Calculations on Bi3NbO7 (space group C2221) (+1.6% biaxial strain in the (010) plane) with DD-RSH-CAM yield a calculated band gap of 3.4 eV.
Calculations on orthorhombic Mn2CoPt2Fe3 (space group Amm2, #38) with DFT-r2SCAN yield a calculated band gap of 0.0 eV.
With DFT (LDA), we obtain for orthorhombic LuNiAl2 (space group Cmcm, #63) a calculated band gap of 0.0 eV.
Calculations on orthorhombic CTe2 (space group Cmce, #64) (P = 3 GPa) with HISS yield a calculated band gap of 0.0 eV.
With MS-PBEl, we obtain for monoclinic Rh10SiGe5 (space group Pm, #6) a calculated band gap of 0.0 eV.
Calculations on monoclinic Y2ZnSnO6 (space group C2/m, #12) (lattice fixed to that of Y2ZnPtO6) with r²SCANh yield a calculated band gap of 4.5 eV.
Calculations on cubic Au2ZnIn3 (space group Pn-3m, #224) with DFT-HSE06 yield a calculated band gap of 0.0 eV.
With DFT-r2SCAN, we obtain for tetragonal Pb5S2SeTe2 (space group I4mm, #107) (P = 4 GPa) a calculated band gap of 0.3 eV.
With DFT-HSE06, we obtain for Ni4InSn2Sb (space group Pmm2) a calculated band gap of 0.0 eV.
With DFT (LDA), we obtain for monoclinic BaSrTl4Te4 (space group P2/m, #10) a calculated band gap of 1.0 eV.
With HSE12s, we obtain for triclinic CaCdMg4Cu4 (space group P-1, #2) a calculated band gap of 0.0 eV.
Calculations on tetragonal SrAg2S2 (space group I41/amd, #141) with MN12-SX yield a calculated band gap of 3.2 eV.
Calculations on RuI3 (space group R-3) with DFT-HSE06 yield a calculated band gap of 0.0 eV.
With DFT-r2SCAN, we obtain for orthorhombic BaRu2Ge2 (space group Fddd, #70) ((010) in-plane biaxial strain of -1.5%) a calculated band gap of 0.0 eV.
Calculations on CrP2 (space group P63/mmc) with DFT-HSE06 yield a calculated band gap of 0.7 eV.
With DFT-HSE06, we obtain for hexagonal BaNiO3 (space group P63mc, #186) ((0001) in-plane biaxial strain of +1.5%) a calculated band gap of 3.1 eV.
Calculations on orthorhombic Zn3SSeTe (space group Imm2, #44) with DFT-r2SCAN yield a calculated band gap of 1.6 eV.
Calculations on TiV2SnS8 (space group P2/m) with HISS yield a calculated band gap of 0.0 eV.
With HSE06+D3, we obtain for monoclinic C13H10N4Te5 (space group C2, #5) ((010) plane strained biaxially by +1.5%, remaining dimensions unchanged) a calculated band gap of 2.0 eV.
With DFT-HSE06, we obtain for NaTaO2 (space group R3m) a calculated band gap of 2.3 eV.
With DFT-HSE06, we obtain for SrSbS4 (space group P-1) (-1.5% biaxial strain in the (001) plane) a calculated band gap of 1.8 eV.
With B3LYP, we obtain for trigonal B3NP2 (space group P3m1, #156) a calculated band gap of 2.5 eV.
With DFT-HSE06, we obtain for monoclinic Ag2Sn2SiGeSe8 (space group C2, #5) ((010) in-plane biaxial strain of -3%) a calculated band gap of 0.0 eV.
With evGW0@r²SCAN, we obtain for ZrSeTe (space group I212121) (-0.5% uniaxial strain along [010]) a calculated band gap of 2.3 eV.
Calculations on orthorhombic Ga5P3Se3 (space group Pmm2, #25) with DFT-HSE06 yield a calculated band gap of 1.6 eV.
Calculations on SnMo2Se4Te2 (space group P3m1) with TASK yield a calculated band gap of 0.0 eV.
With DFT-PBEsol, we obtain for La2TbAg (space group Imm2) (remark: not the ground state) a calculated band gap of 0.0 eV.
With DFT-r2SCAN, we obtain for L10 TiIr ([001], [100] shear strain component = +5.4%) a calculated band gap of 0.0 eV. In the lab, unstrained TiIr (phase not stated) shows a band gap of 0 eV (a metal, no gap).
With DFT-HSE06, we obtain for monoclinic Fe3Ir8 (space group C2/m, #12) ([001], [010] shear strain component = +3.38%) a calculated band gap of 0.0 eV.
With DFT-HSE06, we obtain for tetragonal Sc5GaTe4 (space group I4/m, #87) (P = 0.5 GPa) a calculated band gap of 0.0 eV.
Calculations on rhombohedral Mn4SnSe8 (space group R-3m, #166) (magnetic ordering: ferromagnetic) with DFT (LDA) yield a calculated band gap of 0.0 eV.
With rev-vdW-DF2, we obtain for orthorhombic MgCu2ZnO4 (space group Pmm2, #25) a calculated band gap of 0.0 eV.